Computed values

Compound; Symmetry; System; Theory; V/N [A^3/atom]
LiLa2TaO6; P21/c; at 3 GPa; HSE06; 12.6